Simulation summary

Compound	Symmetry	Method	Formation energy [eV per atom]
BaAu3GaS4	C2/m	r2SCAN	-0.82